{"compound": "Ir2 Pd1 Zr1", "space_group": "P4/mmm, no. 123", "system": "neutral Pd monovacancy, 32-atom cell, from the pure elements", "method": "DFT (r2SCAN)", "remark": "doubtful", "E_form [eV]": 2.58}
{"compound": "In2 Pt9 Zn1", "space_group": "P4/mmm, no. 123", "system": "neutral Pt monovacancy (site 1 of 4), 24-atom cell, from the pure elements", "method": "DFT (PBEsol)", "E_form [eV]": 1.90}
{"compound": "Ni4 Rh1 Sc1", "space_group": "F-43m, no. 216", "system": "neutral Sc monovacancy, 24-atom cell, from the pure elements", "method": "SCAN+rVV10", "remark": "doubtful: it includes the strain energy of another functional's geometry", "E_form [eV]": 5.26}
{"compound": "Al2 Au4 Cu1 Mg1", "space_group": "R-3m, no. 166", "system": "neutral Mg monovacancy, 32-atom cell, from the pure elements", "method": "SevenNet-l3i5 (machine-learned potential)", "E_form [eV]": 1.06}
{"compound": "Na4 O4 Ti1", "space_group": "P-1, no. 2", "system": "neutral O monovacancy (site 4 of 4), 36-atom cell, from the pure elements", "method": "MACE-MPA-0+D3(BJ) (machine-learned potential)", "E_form [eV]": 6.20}
{"compound": "Au1 Ca8 Pt5", "space_group": "I-4, no. 82", "system": "neutral Ca monovacancy (site 1 of 2), 28-atom cell, from the pure elements", "method": "r²SCAN+SOC", "remark": "doubtful: it includes the strain energy of another functional's geometry", "E_form [eV]": 1.52}
{"compound": "Co1 Y2 Zn1", "space_group": "P4/mmm, no. 123", "system": "neutral Co on the Zn site, 32-atom cell, from the pure elements", "method": "SOGGA", "remark": "doubtful: it includes the strain energy of another functional's geometry", "E_form [eV]": 1.06}
{"compound": "C1 Si3", "space_group": "P-3m1, no. 164", "system": "neutral C monovacancy, 32-atom cell, Si-rich", "method": "PBEsol+D3(BJ)", "remark": "doubtful: it includes the strain energy of another functional's geometry", "E_form [eV]": 0.01}
{"compound": "Sc3Co2Ga", "space_group": "P4/mmm", "system": "neutral Sc-on-Ga antisite, 24-atom cell, from the pure elements", "method": "rev-vdW-DF2", "remark": "doubtful: it includes the strain energy of another functional's geometry", "E_form [eV]": 2.06}
{"compound": "F3 Fr1 Sr1", "space_group": "Pm-3m, no. 221", "system": "neutral Fr monovacancy, 35-atom cell, from the pure elements", "method": "DFT (PBEsol)", "E_form [eV]": 5.96}
{"compound": "Hf4 S1 Se7", "space_group": "P3m1, no. 156", "system": "neutral Se monovacancy (site 2 of 7), 36-atom cell, from the pure elements", "method": "r²SCAN+D3(BJ)", "E_form [eV]": 4.17}
{"compound": "Mo3 S6 Se2 Sn1", "space_group": "P3m1, no. 156", "system": "neutral Mo monovacancy (site 3 of 3), 36-atom cell, from the pure elements", "method": "rVV10", "E_form [eV]": 4.90}
{"compound": "Ca1 Sb1 Sn2", "space_group": "P4/mmm, no. 123", "system": "neutral Sn monovacancy, 32-atom cell, from the pure elements", "method": "DFT (PBEsol)", "E_form [eV]": 0.46}
{"compound": "Cd1 Mg2 O8 Zn5", "space_group": "P3m1, no. 156", "system": "neutral Zn on the Mg site (site 1 of 2), 48-atom cell, from the pure elements", "method": "hybrid DFT (HSE06)", "E_form [eV]": 2.30}
{"compound": "Mg2 Pd1 Sr1", "space_group": "Cmcm, no. 63", "system": "neutral Mg monovacancy, 32-atom cell, from the pure elements", "method": "BEEF-vdW", "remark": "doubtful: it includes the strain energy of another functional's geometry", "E_form [eV]": 1.08}
{"compound": "Al6P2As3Sb", "space_group": "P3m1", "system": "neutral P-on-As antisite (site 3 of 3), 48-atom cell, from the pure elements", "method": "DFT (r2SCAN)", "E_form [eV]": -0.17}